r2SCAN+D3(BJ) run on Mo2SSe3 (P21/m) finished: formation energy from the elements = -0.82 eV atom⁻¹
DFT-PBEsol run on Cs2YbBrCl3 (Cmme) finished: formation energy from the elements = -2.25 eV atom⁻¹
DFT-HSE06 run on Sc3Y3C2 (C2/m), C2/m atomic arrangement with 61% mixed pairs (remark: doubtful: it includes the strain energy of another functional's geometry) finished: formation energy from the elements = -0.32 eV atom⁻¹
r2SCAN+SOC run on CsPo (F-43m) (remark: doubtful: it includes the strain energy of another functional's geometry) finished: formation energy from the elements = -0.37 eV atom⁻¹
DFT-PBEsol run on Sn2Si2CGe3 (Cmm2) finished: formation energy from the elements = 0.32 eV atom⁻¹
DFT (LDA) run on TiSe (P63/mmc) finished: formation energy from the elements = -1.25 eV atom⁻¹; vs experiment: TiSe (phase not stated): formation enthalpy -222 kJ/mol (298.15 K, provisional value, uncertainty 42 kJ/mol, phase homogeneity range uncertain, calorimetry)
SevenNet-0 (machine-learned potential) run on IrFeAs (P-62m) finished: formation energy from the elements = -0.02 eV atom⁻¹
r2SCAN+D4 run on C8H4N2 (P21/c) (remark: doubtful: it includes the strain energy of another functional's geometry) finished: formation energy from the elements = 0.11 eV atom⁻¹
TM run on Zr3Sr4O10 (I4/mmm) (remark: doubtful: it includes the strain energy of another functional's geometry) finished: formation energy from the elements = -3.32 eV atom⁻¹
DFT (LDA) run on Ca2Ta2O7 (calcium pyrotantalate) (P21) (remark: doubtful: it includes the strain energy of another functional's geometry) finished: formation energy from the elements = -3.45 eV atom⁻¹
DFT-HSE06 run on V2CuScO7 (C2) finished: formation energy from the elements = -2.50 eV atom⁻¹
DFT (LDA) run on Al2CuPSe2 (I-4m2) finished: formation energy from the elements = -0.61 eV atom⁻¹
SevenNet-l3i5 (machine-learned potential) run on Ga5NiMoHf (Pmm2) finished: formation energy from the elements = -0.27 eV atom⁻¹
DFT-PBEsol run on In2Co (Fm-3m) finished: formation energy from the elements = 0.08 eV atom⁻¹
DFT-PBEsol run on TlTaF6 (R-3) finished: formation energy from the elements = -2.95 eV atom⁻¹
r2SCAN+rVV10 run on C14H24Si2 (C2/m) finished: formation energy from the elements = -0.14 eV atom⁻¹
DFT-r2SCAN run on In4Al2Ba3 (C2/m) finished: formation energy from the elements = -0.48 eV atom⁻¹
DFT-HSE06 run on Co2PdSi2 (P4/mbm) (remark: doubtful: it includes the strain energy of another functional's geometry) finished: formation energy from the elements = -0.36 eV atom⁻¹
DFT (LDA) run on AgNCO (Cm) (remark: doubtful: it includes the strain energy of another functional's geometry) finished: formation energy from the elements = 0.31 eV atom⁻¹
vdW-DF2 run on ZrTaCr2C4 (P2/m) (remark: not the ground state; doubtful: it includes the strain energy of another functional's geometry) finished: formation energy from the elements = -0.25 eV atom⁻¹
MACE-MPA-0+D3(BJ) (machine-learned potential) run on In4P2BiSb (Pmm2) finished: formation energy from the elements = -0.03 eV atom⁻¹
PET-OMAD-S (machine-learned potential) run on Hf3NbCN2 (Imm2) finished: formation energy from the elements = -1.32 eV atom⁻¹
DFT-HSE06 run on NiPdCo2Pt4 (Amm2) (remark: doubtful: it includes the strain energy of another functional's geometry) finished: formation energy from the elements = -0.30 eV atom⁻¹
MACE-MPA-0 (machine-learned potential) run on V2Sn3S3Se7 (P3m1) (remark: doubtful: it includes the strain energy of another functional's geometry) finished: formation energy from the elements = -0.41 eV atom⁻¹
DFT-r2SCAN run on MoTaSi2 (R-3m) finished: formation energy from the elements = 0.14 eV atom⁻¹
DFT-PBEsol run on AgRuCa2O6 (R3) finished: formation energy from the elements = -1.67 eV atom⁻¹
DFT-r2SCAN run on BaCd3O4 (Cmmm) finished: formation energy from the elements = -1.56 eV atom⁻¹
DFT-r2SCAN run on Cu2BaS4 (I41/a) finished: formation energy from the elements = -0.73 eV atom⁻¹
SevenNet-l3i5+D3(BJ) (machine-learned potential) run on BaAl2HfO6 (R-3) finished: formation energy from the elements = -3.14 eV atom⁻¹
DFT-PBEsol run on Rh5V4Nb (P4/mmm) finished: formation energy from the elements = -0.39 eV atom⁻¹
DFT (LDA) run on TaZnAgO4 (I-4) (remark: doubtful: it includes the strain energy of another functional's geometry) finished: formation energy from the elements = -1.90 eV atom⁻¹
DFT-r2SCAN run on Ag2Ti3 (I4/mmm) finished: formation energy from the elements = 0.00 eV atom⁻¹